With DFT (PBEsol), we obtain for the rhombohedral Al2Mo3W3(10-10) surface in R32 (film thickness 10.1 Å) a specific surface energy of 3.3 J/m2.

With r2SCAN meta-GGA, we obtain for the (010) surface of PbSn5Se6 in C2/m (12.7 Å film) a specific surface energy of 0.2 J/m2.

With r2SCAN meta-GGA, we obtain for the tetragonal Ag8As(100) surface in I4/mmm (film thickness 13.0 Å) a specific surface energy of 1.0 J/m2.

With HSE06 hybrid DFT, we obtain for the (11-20) surface of CaScCu2Ga2 in P-3m1 (4.3 Å film) (remark: doubtful: it includes the strain energy of another functional's geometry) a specific surface energy of 1.3 J/m2.

Calculations on the tetragonal PSiTa(100) surface in P4/nmm (film thickness 10.2 Å) with HSE06 hybrid DFT (remark: doubtful: it includes the strain energy of another functional's geometry) yield a specific surface energy of 2.2 J/m2.

With r²SCAN+SOC, we obtain for the monoclinic PdSeTe(010) surface in P21/m (film thickness 5.9 Å) (remark: doubtful: it includes the strain energy of another functional's geometry) a specific surface energy of 0.7 J/m2.

With HSE06 hybrid DFT, we obtain for the orthorhombic MoTa2Ti(010) surface in Immm (film thickness 6.9 Å) (remark: doubtful: it includes the strain energy of another functional's geometry) a specific surface energy of 2.5 J/m2.

Calculations on the tetragonal CuNb5Pt4(110) surface in P4/mmm (film thickness 7.9 Å) with SevenNet-0 (machine-learned potential) yield a specific surface energy of 1.6 J/m2.

Calculations on the (100) surface of In3AsS2 in Immm (7.9 Å film) with DFT (PBEsol) yield a specific surface energy of 0.5 J/m2.

Calculations on the (001) surface of MgZnSi2O6 in C2/c (5.0 Å film) with rigid-ion Morse (force field) yield a specific surface energy of 1.6 J/m2.

With DFT (PBEsol), we obtain for the tetragonal ScSnTe(001) surface in P4/nmm (film thickness 8.8 Å) a specific surface energy of 0.5 J/m2.

Calculations on the tetragonal InTi8(001) surface in I4/mmm (film thickness 5.9 Å) with HSE06 hybrid DFT (remark: doubtful: it includes the strain energy of another functional's geometry) yield a specific surface energy of 1.8 J/m2.

With optB88-vdW, we obtain for the (0001) surface of ZrCu3 in P63/mmc (8.4 Å film) (remark: doubtful: it includes the strain energy of another functional's geometry) a specific surface energy of 2.0 J/m2.

With PET-OMAD-S+D3(BJ) (machine-learned potential), we obtain for the trigonal As2Hg(11-20) surface in P-3m1 (film thickness 11.1 Å) a specific surface energy of 0.7 J/m2.

With PET-OMAD-S (machine-learned potential), we obtain for the (010) surface of BaCu2P4 in Fddd (5.0 Å film) a specific surface energy of 0.7 J/m2.

With r2SCAN meta-GGA, we obtain for the cubic F6MoNa(001) surface in Fm-3m (film thickness 12.6 Å) a specific surface energy of 0.0 J/m2.

With r2SCAN meta-GGA, we obtain for the orthorhombic VW(001) surface in Imma (film thickness 8.7 Å) a specific surface energy of 3.1 J/m2.

Calculations on the orthorhombic MoPRh(010) surface in Pnma (film thickness 3.9 Å) with r2SCAN meta-GGA yield a specific surface energy of 2.3 J/m2.

With mBEEF, we obtain for the tetragonal CHf2N(110) surface in P4/nmm (film thickness 6.8 Å) (remark: doubtful: it includes the strain energy of another functional's geometry) a specific surface energy of 1.6 J/m2.

Calculations on the tetragonal Bi4Sc5Sn(110) surface in I4/m (film thickness 6.6 Å) with DFT (PBEsol) yield a specific surface energy of 0.9 J/m2.

With DFT-LDA, we obtain for the rhombohedral strontium hexafluorogermanate(11-20) surface in R-3m (film thickness 7.1 Å) (remark: doubtful: it includes the strain energy of another functional's geometry) a specific surface energy of 0.3 J/m2.

With DFT-LDA, we obtain for the rhombohedral AlPtY4Zn2(11-20) surface in R-3m (film thickness 5.0 Å) (remark: doubtful: it includes the strain energy of another functional's geometry) a specific surface energy of 1.4 J/m2.

Calculations on the tetragonal PtTa(110) surface in P4/nmm (film thickness 14.2 Å) with MACE-MPA-0 (machine-learned potential) yield a specific surface energy of 1.8 J/m2.

Calculations on the orthorhombic molybdenum diphosphide(100) surface in Cmc21 (film thickness 9.4 Å) with DFT-LDA (remark: doubtful: it includes the strain energy of another functional's geometry) yield a specific surface energy of 2.7 J/m2.